First-principles data

formula  case  functional  remark  relative energy of the final state (zero: separated neutral dangling bond and H₂S gas molecule) [eV]
an As dangling bond (backed by one As, one Ga and one In) near the interface of Al2O3 on As-terminated In0.5Ga0.5As(001)  1.4 Å into the In0.5Ga0.5As from interface 2, the lower As-terminated (001) face of In0.5Ga0.5As against Al2O3, total charge 0, reaction: among the atoms of As• + H2S, a step that forms As-S  hybrid DFT (HSE06)  one path at one site in one model; not checked against measurements  -0.25